PBEsol run on barium zinc germanide (Ba₃Zn₂Ge₂) [No. 71] finished: average volume per atom = 29.6 Å³ per atom
PET-MAD-S 1.6 (machine-learned potential) run on Zr₃Ru₄Ga intermetallic [No. 166], neutral zirconium monovacancy (14-fold site), 32-atom supercell, referenced to the pure elements finished: energy of formation = 5.03 eV
vdW-DF-C09 run on potassium tantalum niobium oxide (K₄Ta₃NbO₁₂) [No. 229], neutral oxygen monovacancy (next to 1 Nb and 1 Ta), cell size N_atoms = 40 finished: calculated widest band gap in the vicinity of the Fermi level = 1.608 eV, calculated energy separation between the highest filled and lowest empty states = 0.000 eV
HSE06 run on nickel silicide (NiSi) [No. 59], manganese substitutional on silicon, sublattice concentration 1/16 (remark: doubtful: it relaxed to a cell whose proportions differ from the given one's by over 8%) finished: substitution energy = 0.52 eV
OFR2 run on Cu₁₀In₅B₅As₂S₁₈ [No. 1], two solute atoms near each other (remark: doubtful: it includes the strain energy of another functional's geometry) finished: energy change ΔE on forming the pair from isolated defects = -0.119 eV
r2SCAN run on ordered Ga₀.₁₂₅Al₀.₈₇₅N [No. 42], neutral nitrogen monovacancy (site 2 of 5), cell size N_atoms = 64 finished: calculated widest band gap in the vicinity of the Fermi level = 2.029 eV, calculated energy separation between the highest filled and lowest empty states = 1.146 eV
optB88-vdW run on Lu3TlC [Pm-3m], La substituting for Lu, 1 in 24 (remark: doubtful: it includes the strain energy of another functional's geometry) finished: substitution energy = 0.93 eV
GAM run on VSnO4 [I41md], (110) surface, 6.9 Å film (remark: doubtful: it includes the strain energy of another functional's geometry) finished: surface energy σ = 0.56 J m-2